Relaxed structures from a DFT study of a Si dangling bond (backed by one Ge, one O and one Si) near the interface of HfO2/SiO2 on Si0.5Ge0.5(001) strained to Si

They can include metastable forms and reference structures, such as a clean host or a free molecule. Learned potentials proposed many of the starting structures, and made any amorphous part.

A reaction's end (Ge40H6Hf33O130Si82), relaxed in r2SCAN:
291
Lattice="10.8885 0 0 0 10.8885 0 1.0953 -0.3708 38.3968" pbc="T T T"
O 2.844 2.735 0.009
O 8.306 8.116 0.057
Si 9.458 9.26 0.145
Si 4.032 3.848 0.166
Si 1.965 7.042 0.246
Si 4.03 9.423 0.248
Si 1.59 1.729 0.273
Si 7.207 6.957 0.35
Si 7.482 1.798 0.432
Si 9.114 3.608 0.443
Si 0.199 8.096 1.445
Si 2.823 0.082 1.504
Si 5.642 2.738 1.548
Ge 5.599 8.211 1.543
Si 8.473 0.033 1.575
Si 3.023 5.477 1.581
Ge 0.068 2.786 1.681
Si 8.302 5.401 1.686
Si 4.248 1.371 2.917
Si 9.756 6.78 2.943
Ge 1.533 9.505 2.894
Ge 1.547 4.187 2.983
Ge 4.311 6.827 3.038
Ge 7.012 9.593 2.951
Ge 9.745 1.308 3.115
Ge 6.923 4.079 3.071
Si 2.91 2.736 4.312
Si 8.38 8.161 4.302
Si 5.578 0.015 4.351
Si 8.352 2.725 4.425
Si 0.165 5.481 4.414
Si 2.916 8.214 4.363
Ge 5.629 5.473 4.505
Ge 0.25 10.83 4.46
Ge 6.973 1.349 5.768
Ge 1.609 1.401 5.811
Ge 4.183 4.08 5.808
Si 9.716 4.089 5.797
Ge 1.565 6.838 5.767
Ge 7.061 6.867 5.832
Si 4.267 9.543 5.782
Ge 9.668 9.494 5.799
Si 2.948 0.013 7.199
Si 8.348 0.017 7.18
Ge 5.612 2.729 7.193
Si 11.053 2.725 7.192
Si 8.391 5.444 7.204
Si 2.896 5.494 7.202
Si 5.611 8.191 7.197
Ge 11.069 8.156 7.222
Ge 4.263 1.376 8.64
Si 9.693 1.359 8.574
Ge 1.55 4.106 8.579
Ge 6.994 4.108 8.608
Si 4.269 6.811 8.589
Ge 7.017 9.537 8.591
Ge 1.564 9.556 8.609
Ge 9.694 6.799 8.656
Ge 5.675 0.022 10.043
Si 11.001 -0.017 9.971
Si 8.341 2.696 9.976
Si 2.942 2.807 9.999
Si 5.594 5.451 9.999
Si 2.944 8.172 9.98
Si 8.355 8.196 10.039
Ge 11.079 5.434 10.065
Ge 1.544 1.37 11.243
Ge 9.622 4.065 11.415
Ge 6.97 6.806 11.396
Ge 1.59 6.853 11.43
Ge 4.297 9.515 11.415
Si 9.683 9.541 11.45
Ge 7.035 1.39 11.504
Si 4.297 4.116 11.453
Si 2.922 0.086 12.65
Ge 11.045 2.639 12.713
Si 2.973 5.511 12.826
Si 8.3 5.465 12.823
Si 11.056 8.188 12.808
Si 8.336 -0.05 12.919
Si 5.622 2.746 12.882
Ge 5.666 8.17 12.915
Ge 1.55 4.074 14.022
Ge 1.615 9.609 14.045
Si 4.242 1.313 14.16
Si 9.693 6.82 14.168
Ge 9.743 1.286 14.263
Ge 6.964 4.121 14.32
Ge 4.205 6.877 14.383
Ge 7.03 9.522 14.481
Si 2.639 2.51 15.376
Si 10.897 5.222 15.355
Si 0.543 0.191 15.523
Si 8.701 2.978 15.5
Si 3.264 8.79 15.536
Si 5.052 10.439 15.521
Si 5.84 5.77 15.659
Si 8.259 7.831 15.771
O 1.566 1.4 15.926
O 9.815 4.108 15.957
O 7.053 6.779 16.082
H 0.76 5.871 16.451
O 3.099 3.301 16.722
O 8.167 2.213 16.839
H 5.291 0.033 16.913
O 11.209 10.273 16.935
O 2.498 8.682 17.012
O 5.127 5.418 17.077
O 8.951 8.061 17.252
Si 1.297 9.367 17.885
Si 7.877 2.723 18.346
Si 2.615 3.363 18.268
O 6.496 3.563 18.253
O 10.054 5.898 18.327
O 1.092 3.966 18.377
Si 5.325 4.652 18.475
Si 9.811 7.489 18.516
O 11.247 8.234 18.554
O 9.256 3.458 18.825
O 2.698 1.879 18.88
O 3.838 4.196 18.967
Si 10.534 4.48 18.971
O 1.98 10.246 19.058
O 7.471 1.498 19.294
O 5.946 5.586 19.643
Si 2.094 0.762 19.863
O 9.024 7.741 19.944
O 0.597 1.294 20.227
O 6.696 10.073 20.312
O 10.767 4.723 20.542
Si 7.56 0.548 20.584
O 9.158 0.264 20.763
Si 6.415 5.191 21.146
O 2.966 0.596 21.207
Si 10.416 1.041 21.387
O 7.863 4.534 21.397
Si 9.228 7.995 21.54
Hf 6.03 8.804 21.645
O 5.319 4.153 21.779
O 6.417 6.664 21.848
O 10.405 8.952 21.895
O 7.107 1.215 21.976
O 3.29 5.76 21.993
O 10.056 2.423 22.233
Hf 9.752 4.471 22.153
O 4.178 8.235 22.207
O 9.352 6.584 22.395
O 7.894 8.578 22.377
O 2.879 3.148 22.504
Si 3.921 4.368 22.529
O 1.581 7.695 22.477
O 11.065 0.282 22.666
Si 3.046 7.187 22.697
O 5.423 10.283 22.905
Hf 3.178 1.039 23.123
Hf 0.721 9.234 23.445
O 11.323 4.82 23.471
O 2.611 9.958 23.613
Hf 7.618 6.645 23.662
Hf 6.608 0.856 23.865
O 4.933 1.965 23.912
O 1.616 1.815 24.063
O 6.503 5.017 24.148
O 3.87 4.606 24.184
Hf 10.462 1.543 24.289
O 8.436 1.988 24.335
O 8.892 4.871 24.275
O 3.379 7.212 24.372
O 5.913 7.624 24.367
Hf 1.874 3.831 24.502
Hf 4.468 9.199 24.453
O 11.493 7.83 24.984
Hf 10.461 6.034 25.064
O 8.764 7.458 25.117
O 10.662 10.602 25.059
O 6.25 10.154 25.219
Hf 7.533 3.613 25.34
Hf 5.073 5.931 25.312
O 3.745 0.341 25.38
O 11.027 3.079 25.586
O 1.412 5.484 25.794
O 6.611 1.677 25.875
Hf 4.573 2.206 26.049
O 2.746 3.013 26.227
O 5.618 4.017 26.257
Hf 2.187 7.321 26.335
O 3.745 8.777 26.354
O 6.731 6.277 26.652
O 3.793 6.03 26.835
O 9.82 5.997 26.938
O 8.632 9.77 26.852
Hf 6.848 -0.243 27.085
Hf 8.33 7.588 27.114
Hf 10.551 10.423 27.113
O 1.484 0.778 27.173
O 8.025 3.762 27.233
O 1.31 9.122 27.192
Hf 3.05 10.477 27.228
O 9.951 1.456 27.355
Hf 0.969 2.718 27.486
O 4.718 0.893 27.677
O 6.519 8.821 27.883
Hf 6.539 4.92 28.222
O 1.974 6.905 28.393
O 10.003 7.945 28.35
O 7.294 1.135 28.517
O 10.417 3.917 28.529
O 2.269 3.798 28.645
Hf 8.904 2.498 28.699
O 4.934 3.672 28.782
Hf 3.41 5.476 28.818
O 8.055 6.172 28.878
Hf 9.988 5.858 29.082
O 5.255 6.396 29.178
O 2.809 9.712 29.187
O 10.65 10.336 29.195
Hf 0.866 8.514 29.301
Hf 5.625 1.879 29.531
O 0.953 1.873 29.664
O 7.328 3.47 29.731
Hf 5.797 8.338 29.719
O 5.436 10.492 29.985
O 3.753 1.509 30.221
O 11.109 6.94 30.44
Hf 2.384 2.975 30.527
O 9.307 1.881 30.595
O 2.938 5.121 30.705
O 7.431 8.227 30.671
Hf 3.628 10.365 30.844
Hf 10.926 0.496 30.902
O 9.566 4.672 31.065
O 4.452 8.487 31.237
O 0.958 9.371 31.204
O 5.88 2.493 31.566
Hf 7.961 3.238 31.718
O 1.958 0.884 31.92
O 1.087 3.701 31.974
Si 7.76 8.399 32.244
Si 10.609 4.513 32.282
O 3.535 3.389 32.391
O 7.095 4.909 32.405
O 9.222 7.846 32.508
Hf 11.216 7.879 32.469
O 9.913 0.088 32.598
O 2.433 7.228 32.597
O 7.495 9.94 32.644
Si 4.856 2.596 32.837
Hf 2.552 5.202 32.782
O 11.268 5.823 32.947
O 7.839 1.698 32.95
O 6.556 7.57 33.046
O 3.189 9.84 33
Si 8.442 0.24 33.244
O 4.274 1.111 33.201
Si 2.753 0.481 33.304
O 4.753 5.961 33.276
Hf 4.1 7.979 33.31
O 9.791 3.586 33.377
Si 6.405 5.934 33.409
O 5.459 3.311 34.175
O 11.217 8.721 34.267
H 5.644 9.619 34.462
O 1.938 0.779 34.629
O 2.46 5.187 34.746
O 7.204 5.839 34.83
O 8.286 0.061 34.869
Si 10.004 3.434 35.04
H 5.206 9.368 35.02
O 3.425 7.606 35.153
O 11.525 2.878 35.394
O 8.803 2.511 35.57
O 9.664 4.915 35.575
O 9.272 7.468 35.571
O 3.505 2.532 35.654
Si 5.131 2.79 35.702
Si 10.774 8.132 35.695
O 6.213 1.557 35.832
Si 1.973 1.951 35.76
Si 8.51 6.053 35.786
Si 2.452 6.437 35.767
Si 7.828 1.241 35.874
O 11.832 6.962 36.053
O 10.837 9.205 36.946
O 5.465 3.783 36.956
O 1.885 1.245 37.218
O 2.877 5.872 37.234
O 7.905 5.955 37.291
O 8.159 0.78 37.377
H 5.738 9.609 37.408
H 10.683 3.653 37.506
O 4.009 7.934 38.209

A reaction's end (Ge40H6Hf33O130Si82), relaxed in HSE06:
291
Lattice="10.8885 0 0 0 10.8885 0 1.0953 -0.3708 38.3968" pbc="T T T"
O 2.846 2.722 0.03
O 8.309 8.11 0.079
Si 4.029 3.836 0.176
Si 1.963 7.042 0.25
Si 9.46 9.251 0.155
Si 1.594 1.717 0.283
Si 4.026 9.422 0.257
Si 7.477 1.792 0.448
Si 7.207 6.955 0.358
Si 9.103 3.599 0.461
Si 2.824 0.078 1.517
Si 0.198 8.088 1.452
Ge 5.596 8.207 1.548
Si 8.471 0.024 1.579
Si 5.638 2.731 1.56
Si 3.018 5.471 1.579
Ge 0.065 2.778 1.684
Si 8.298 5.397 1.694
Si 4.247 1.364 2.926
Si 9.755 6.773 2.946
Ge 1.531 9.498 2.899
Ge 1.544 4.182 2.983
Ge 4.307 6.82 3.039
Ge 7.01 9.588 2.954
Ge 9.743 1.3 3.118
Ge 6.92 4.074 3.077
Si 2.907 2.731 4.311
Si 8.379 8.153 4.301
Si 5.576 0.009 4.354
Si 8.352 2.721 4.425
Si 0.161 5.474 4.415
Si 2.916 8.209 4.365
Ge 5.625 5.469 4.509
Ge 0.249 10.822 4.463
Ge 6.972 1.344 5.767
Ge 1.607 1.397 5.812
Ge 4.177 4.075 5.808
Si 9.714 4.083 5.796
Ge 1.562 6.832 5.765
Ge 7.061 6.863 5.833
Si 4.265 9.538 5.782
Ge 9.665 9.487 5.799
Si 2.948 0.008 7.197
Si 8.347 0.013 7.178
Ge 5.609 2.724 7.189
Si 11.05 2.721 7.19
Si 8.391 5.437 7.201
Si 2.893 5.491 7.201
Ge 11.067 8.15 7.219
Si 5.609 8.187 7.195
Ge 4.261 1.372 8.639
Si 9.69 1.355 8.57
Ge 1.547 4.102 8.575
Ge 6.992 4.103 8.604
Si 4.268 6.807 8.584
Ge 7.015 9.533 8.587
Ge 1.562 9.551 8.605
Ge 9.693 6.794 8.654
Ge 5.675 0.018 10.039
Si 10.997 -0.022 9.963
Si 8.34 2.691 9.971
Si 2.941 2.805 9.994
Si 5.59 5.448 9.991
Si 2.944 8.168 9.974
Si 8.353 8.193 10.033
Ge 11.079 5.429 10.063
Ge 1.542 1.366 11.233
Si 4.295 4.115 11.444
Ge 9.619 4.061 11.41
Ge 6.966 6.804 11.386
Ge 1.59 6.852 11.425
Ge 4.297 9.51 11.411
Si 9.682 9.539 11.44
Ge 7.033 1.387 11.5
Si 2.922 0.086 12.64
Ge 11.042 2.631 12.704
Si 2.977 5.511 12.817
Si 8.297 5.465 12.811
Si 11.051 8.186 12.797
Si 8.336 -0.057 12.91
Si 5.616 2.745 12.871
Ge 5.667 8.167 12.908
Ge 1.55 4.073 14.005
Ge 1.615 9.606 14.031
Si 4.239 1.312 14.148
Si 9.687 6.819 14.154
Ge 9.74 1.28 14.255
Ge 6.96 4.122 14.303
Ge 4.207 6.876 14.379
Ge 7.031 9.516 14.47
Si 10.89 5.218 15.333
Si 2.636 2.509 15.364
Si 0.547 0.19 15.51
Si 8.694 2.978 15.483
Si 3.267 8.792 15.52
Si 5.054 10.438 15.501
Si 5.847 5.77 15.653
Si 8.26 7.829 15.764
O 1.564 1.401 15.902
O 9.806 4.108 15.925
O 7.057 6.778 16.072
H 0.744 5.863 16.435
O 3.087 3.297 16.712
O 8.158 2.222 16.824
H 5.294 0.028 16.892
O 11.22 10.276 16.923
O 2.508 8.691 16.998
O 5.143 5.409 17.07
O 8.957 8.059 17.241
Si 1.309 9.374 17.87
Si 7.879 2.725 18.333
Si 2.609 3.368 18.256
O 6.491 3.551 18.259
O 10.068 5.91 18.325
O 1.092 3.978 18.372
Si 5.326 4.645 18.469
Si 9.822 7.498 18.506
O 11.256 8.242 18.535
O 9.252 3.474 18.798
O 2.683 1.889 18.874
O 3.836 4.195 18.948
Si 10.533 4.487 18.962
O 1.989 10.252 19.043
O 7.495 1.497 19.283
O 5.942 5.576 19.64
Si 2.089 0.765 19.852
O 9.045 7.755 19.936
O 0.589 1.277 20.222
O 6.693 10.08 20.299
O 10.751 4.712 20.534
Si 7.56 0.549 20.575
O 9.153 0.262 20.771
Si 6.405 5.191 21.145
O 2.961 0.611 21.194
Si 10.413 1.037 21.385
O 7.848 4.538 21.41
Si 9.228 7.992 21.535
Hf 6.027 8.803 21.625
O 5.305 4.164 21.781
O 6.403 6.665 21.84
O 10.393 8.945 21.925
O 7.098 1.215 21.962
O 3.282 5.772 22.001
Hf 9.742 4.471 22.149
O 10.057 2.419 22.228
O 4.182 8.241 22.208
O 9.342 6.579 22.382
O 7.885 8.564 22.356
O 2.874 3.164 22.511
Si 3.913 4.382 22.534
O 1.588 7.714 22.478
O 11.063 0.283 22.664
Si 3.048 7.201 22.701
O 5.446 10.267 22.904
Hf 3.162 1.05 23.11
O 11.303 4.815 23.476
Hf 0.725 9.243 23.451
O 2.621 9.97 23.607
Hf 7.61 6.647 23.653
Hf 6.606 0.86 23.852
O 4.919 1.949 23.901
O 1.607 1.829 24.05
O 3.867 4.616 24.186
O 6.5 5.023 24.157
Hf 10.461 1.553 24.281
O 8.431 1.996 24.331
O 8.882 4.878 24.27
O 3.38 7.225 24.372
O 5.912 7.622 24.374
Hf 1.868 3.84 24.506
Hf 4.473 9.205 24.452
O 11.49 7.838 24.985
Hf 10.453 6.042 25.059
O 8.758 7.45 25.111
O 10.665 10.62 25.06
O 6.248 10.168 25.221
Hf 7.526 3.62 25.344
Hf 5.073 5.932 25.321
O 3.739 0.343 25.39
O 11.03 3.076 25.588
O 1.405 5.495 25.783
O 6.602 1.69 25.855
Hf 4.565 2.201 26.035
O 2.74 3.015 26.22
O 5.612 4.02 26.261
Hf 2.185 7.327 26.336
O 3.737 8.786 26.35
O 6.728 6.279 26.661
O 3.785 6.04 26.837
O 9.815 6.005 26.935
O 8.637 9.773 26.85
Hf 6.855 -0.237 27.082
Hf 8.332 7.588 27.113
Hf 10.557 10.436 27.114
O 1.486 0.781 27.183
O 8.013 3.764 27.239
O 1.31 9.129 27.197
Hf 3.049 10.48 27.236
O 9.957 1.464 27.368
Hf 0.967 2.719 27.491
O 4.719 0.908 27.672
O 6.529 8.834 27.89
Hf 6.54 4.928 28.23
O 1.972 6.909 28.39
O 10.005 7.939 28.35
O 7.288 1.148 28.509
O 10.414 3.922 28.529
O 2.27 3.797 28.647
Hf 8.9 2.507 28.703
O 4.938 3.691 28.8
Hf 3.41 5.479 28.82
O 8.057 6.179 28.877
Hf 9.99 5.866 29.078
O 5.249 6.411 29.178
O 2.811 9.715 29.196
O 10.653 10.335 29.192
Hf 0.864 8.517 29.3
Hf 5.623 1.886 29.531
O 0.951 1.879 29.676
O 7.327 3.471 29.739
Hf 5.802 8.35 29.724
O 5.432 10.498 29.976
O 3.756 1.515 30.224
O 11.106 6.944 30.438
Hf 2.385 2.981 30.53
O 9.298 1.875 30.592
O 2.927 5.118 30.702
O 7.431 8.246 30.682
Hf 3.634 10.374 30.849
Hf 10.922 0.495 30.901
O 9.574 4.654 31.088
O 4.466 8.506 31.247
O 0.944 9.371 31.203
O 5.887 2.486 31.575
Hf 7.963 3.237 31.726
O 1.959 0.878 31.921
O 1.101 3.701 31.988
Si 7.77 8.408 32.249
Si 10.621 4.505 32.299
O 3.55 3.401 32.383
O 7.1 4.905 32.423
O 9.229 7.854 32.504
Hf 11.218 7.877 32.472
O 9.918 0.095 32.6
O 2.444 7.23 32.597
O 7.507 9.944 32.663
Si 4.857 2.596 32.839
Hf 2.56 5.206 32.783
O 11.281 5.822 32.941
O 7.854 1.702 32.96
O 3.196 9.847 33.002
O 6.574 7.573 33.051
O 4.265 1.117 33.196
Si 8.454 0.246 33.254
Si 2.751 0.483 33.306
O 4.771 5.975 33.285
Hf 4.107 7.983 33.315
O 9.82 3.585 33.406
Si 6.42 5.942 33.419
O 5.451 3.3 34.184
O 11.213 8.711 34.274
H 5.647 9.6 34.499
O 1.938 0.785 34.629
O 2.471 5.201 34.745
O 7.217 5.847 34.839
O 8.3 0.067 34.877
Si 10.021 3.431 35.065
H 5.202 9.345 35.052
O 3.434 7.615 35.156
O 11.539 2.876 35.428
O 8.824 2.503 35.586
O 9.665 4.907 35.599
O 9.285 7.458 35.587
O 3.513 2.514 35.669
Si 5.136 2.777 35.71
Si 10.782 8.127 35.704
O 6.228 1.557 35.832
Si 1.982 1.938 35.775
Si 8.517 6.05 35.8
Si 2.466 6.446 35.769
Si 7.842 1.242 35.884
O 11.848 6.968 36.059
O 5.465 3.762 36.97
O 10.84 9.194 36.959
O 1.901 1.222 37.224
O 2.887 5.881 37.235
O 7.906 5.958 37.3
O 8.156 0.786 37.389
H 5.726 9.606 37.414
H 10.662 3.643 37.521
O 3.998 7.941 38.231

A reaction's end (Ge40H6Hf33O130Si82), relaxed in HSE06:
291
Lattice="10.8885 0 0 0 10.8885 0 1.0953 -0.3708 38.3968" pbc="T T T"
H 5.709 0.01 0.026
O 2.86 2.699 0.025
O 8.271 8.136 0.072
Si 4.026 3.83 0.183
Si 9.444 9.254 0.16
Si 3.95 9.358 0.198
Si 1.593 1.711 0.279
Si 1.885 6.97 0.269
Si 7.524 1.845 0.449
Si 7.202 6.951 0.353
Si 9.137 3.636 0.466
H 5.516 0.09 0.748
Si 2.812 0.053 1.49
Si 0.155 8.065 1.468
Ge 5.555 8.182 1.513
Si 8.463 0.036 1.579
Si 5.651 2.744 1.56
Si 2.991 5.439 1.595
Ge 0.072 2.771 1.691
Si 8.295 5.409 1.706
Si 4.234 1.359 2.908
Ge 1.516 9.487 2.885
Ge 6.982 9.572 2.926
Ge 1.532 4.163 3.008
Ge 4.287 6.81 3.03
Si 9.73 6.773 2.976
Ge 9.738 1.297 3.122
Ge 6.914 4.083 3.083
Si 5.562 0 4.339
Si 2.902 2.714 4.317
Si 8.35 8.158 4.307
Si 8.345 2.72 4.425
Si 0.148 5.467 4.427
Si 2.902 8.203 4.358
Ge 5.609 5.471 4.508
Ge 0.244 10.813 4.459
Ge 6.96 1.336 5.756
Ge 1.598 1.385 5.816
Ge 4.171 4.068 5.808
Si 9.702 4.077 5.804
Ge 1.554 6.828 5.767
Ge 7.041 6.862 5.838
Si 4.253 9.533 5.775
Ge 9.651 9.487 5.796
Si 2.94 -0.001 7.198
Si 8.336 0.012 7.175
Ge 5.603 2.716 7.186
Si 11.041 2.714 7.192
Si 8.377 5.435 7.203
Si 2.885 5.486 7.2
Ge 11.053 8.146 7.216
Si 5.593 8.186 7.197
Ge 4.253 1.367 8.638
Si 9.68 1.351 8.57
Ge 1.538 4.097 8.575
Ge 6.981 4.096 8.605
Si 4.256 6.803 8.585
Ge 1.551 9.545 8.605
Ge 7.005 9.531 8.586
Ge 9.682 6.791 8.654
Ge 5.667 0.016 10.039
Si 10.988 -0.026 9.963
Si 8.332 2.688 9.972
Si 2.933 2.801 9.994
Si 5.581 5.443 9.991
Si 2.933 8.163 9.975
Si 8.344 8.191 10.033
Ge 11.07 5.426 10.062
Ge 1.533 1.362 11.232
Si 4.286 4.111 11.445
Ge 9.611 4.058 11.411
Ge 1.581 6.847 11.427
Ge 6.957 6.8 11.385
Ge 4.288 9.507 11.41
Si 9.673 9.535 11.441
Ge 7.026 1.383 11.502
Si 2.914 0.082 12.639
Ge 11.035 2.628 12.704
Si 2.97 5.508 12.818
Si 8.29 5.463 12.811
Si 11.043 8.184 12.798
Si 8.329 -0.06 12.911
Si 5.609 2.743 12.872
Ge 5.659 8.164 12.908
Ge 1.544 4.069 14.006
Ge 1.607 9.603 14.032
Si 4.232 1.308 14.147
Si 9.68 6.817 14.155
Ge 9.734 1.277 14.256
Ge 6.953 4.119 14.304
Ge 4.201 6.873 14.379
Ge 7.024 9.513 14.471
Si 10.883 5.216 15.333
Si 2.631 2.506 15.365
Si 0.542 0.188 15.512
Si 8.689 2.975 15.484
Si 3.262 8.79 15.52
Si 5.048 10.435 15.5
Si 5.842 5.768 15.654
Si 8.255 7.827 15.765
O 1.558 1.399 15.905
O 9.8 4.106 15.927
O 7.052 6.776 16.074
H 0.738 5.862 16.434
O 3.087 3.294 16.712
O 8.155 2.22 16.827
H 5.287 0.025 16.892
O 11.217 10.276 16.926
O 2.505 8.69 17
O 5.139 5.407 17.072
O 8.953 8.057 17.243
Si 1.306 9.373 17.872
Si 7.878 2.725 18.336
Si 2.609 3.366 18.256
O 6.492 3.553 18.263
O 10.067 5.909 18.327
O 1.092 3.977 18.372
Si 5.325 4.645 18.471
Si 9.82 7.497 18.507
O 11.253 8.242 18.536
O 9.253 3.472 18.8
O 2.683 1.887 18.875
O 3.836 4.193 18.95
Si 10.533 4.486 18.962
O 1.987 10.251 19.046
O 7.494 1.498 19.287
O 5.941 5.578 19.64
Si 2.09 0.764 19.853
O 9.045 7.755 19.938
O 0.591 1.278 20.224
O 6.694 10.081 20.302
O 10.754 4.711 20.534
Si 7.561 0.55 20.578
O 9.154 0.262 20.773
Si 6.408 5.193 21.144
O 2.963 0.611 21.195
Si 10.415 1.037 21.387
O 7.852 4.54 21.408
Si 9.231 7.993 21.536
Hf 6.03 8.804 21.629
O 5.31 4.165 21.781
O 6.407 6.667 21.84
O 10.397 8.945 21.925
O 7.102 1.215 21.966
O 3.286 5.774 22.002
Hf 9.746 4.471 22.148
O 10.059 2.42 22.23
O 4.185 8.243 22.207
O 9.347 6.58 22.383
O 7.889 8.565 22.359
O 2.88 3.165 22.512
Si 3.918 4.384 22.534
O 1.591 7.714 22.481
O 11.063 0.283 22.666
Si 3.052 7.203 22.702
O 5.448 10.269 22.908
Hf 3.169 1.05 23.109
O 11.308 4.815 23.475
Hf 0.729 9.245 23.452
O 2.625 9.973 23.609
Hf 7.615 6.648 23.653
Hf 6.612 0.859 23.857
O 4.924 1.95 23.906
O 1.613 1.829 24.048
O 3.871 4.618 24.186
O 6.504 5.024 24.155
Hf 10.466 1.553 24.282
O 8.437 1.996 24.333
O 8.887 4.879 24.271
O 3.385 7.228 24.373
O 5.916 7.624 24.373
Hf 1.873 3.841 24.504
Hf 4.477 9.208 24.456
O 11.495 7.841 24.987
Hf 10.459 6.044 25.057
O 8.764 7.453 25.109
O 10.672 10.621 25.064
O 6.253 10.167 25.226
Hf 7.532 3.622 25.343
Hf 5.078 5.934 25.319
O 3.745 0.343 25.396
O 11.037 3.076 25.588
O 1.41 5.497 25.782
O 6.608 1.69 25.859
Hf 4.572 2.2 26.039
O 2.747 3.015 26.219
O 5.619 4.021 26.261
Hf 2.19 7.328 26.337
O 3.743 8.786 26.355
O 6.734 6.28 26.657
O 3.789 6.041 26.835
O 9.822 6.008 26.932
O 8.643 9.778 26.85
Hf 6.859 -0.236 27.087
Hf 8.337 7.591 27.11
Hf 10.563 10.435 27.117
O 1.494 0.781 27.185
O 8.022 3.765 27.238
O 1.318 9.13 27.202
Hf 3.056 10.48 27.242
O 9.967 1.464 27.372
Hf 0.975 2.72 27.488
O 4.73 0.905 27.677
O 6.544 8.831 27.895
Hf 6.548 4.929 28.225
O 10.012 7.945 28.346
O 1.976 6.91 28.393
O 7.299 1.149 28.513
O 10.425 3.923 28.524
O 2.281 3.797 28.644
Hf 8.911 2.509 28.705
O 4.947 3.686 28.797
Hf 3.415 5.481 28.817
O 8.062 6.185 28.871
Hf 9.995 5.868 29.073
O 5.256 6.406 29.173
O 2.812 9.722 29.204
O 10.662 10.337 29.198
Hf 0.87 8.519 29.305
Hf 5.636 1.891 29.533
O 0.969 1.876 29.682
O 7.336 3.474 29.737
Hf 5.81 8.341 29.726
O 5.445 10.488 29.979
O 3.773 1.512 30.228
O 11.103 6.948 30.439
Hf 2.405 2.979 30.524
O 9.314 1.885 30.592
O 2.944 5.116 30.701
O 7.42 8.222 30.711
Hf 10.937 0.496 30.907
Hf 3.651 10.369 30.855
O 9.582 4.665 31.065
O 4.457 8.488 31.234
O 0.945 9.365 31.213
O 5.893 2.507 31.575
Hf 7.971 3.25 31.725
O 1.989 0.849 31.928
O 1.108 3.7 31.971
Si 10.629 4.509 32.273
Si 7.757 8.413 32.276
O 3.55 3.393 32.391
O 7.119 4.929 32.419
O 9.216 7.85 32.53
Hf 11.204 7.876 32.476
O 9.923 0.102 32.598
O 2.442 7.224 32.597
O 7.511 9.955 32.662
Si 4.869 2.604 32.845
Hf 2.56 5.195 32.779
O 7.856 1.71 32.948
O 11.286 5.82 32.929
O 3.256 9.844 33.036
O 6.553 7.595 33.092
O 4.291 1.124 33.207
Si 8.458 0.256 33.251
Si 2.784 0.478 33.319
O 4.777 5.958 33.276
Hf 4.098 7.957 33.306
O 9.826 3.592 33.377
Si 6.425 5.946 33.426
O 5.464 3.308 34.19
O 11.22 8.72 34.272
O 1.955 0.784 34.631
O 2.472 5.2 34.737
O 7.232 5.846 34.839
O 8.319 0.092 34.875
Si 10.038 3.451 35.036
O 3.466 7.594 35.163
O 11.547 2.88 35.406
O 8.817 2.552 35.542
O 9.702 4.932 35.568
O 9.295 7.47 35.59
O 3.523 2.519 35.668
Si 5.146 2.786 35.718
Si 10.793 8.139 35.706
Si 1.99 1.945 35.77
Si 8.538 6.055 35.793
Si 2.475 6.437 35.772
Si 7.867 1.279 35.869
O 6.249 1.573 35.852
O 11.865 6.985 36.052
O 5.46 3.774 36.978
O 10.846 9.197 36.968
O 1.894 1.238 37.221
O 2.85 5.829 37.236
O 7.936 5.934 37.294
H 5.546 9.437 37.27
O 8.252 0.857 37.366
H 10.691 3.685 37.525
O 3.887 7.889 38.275
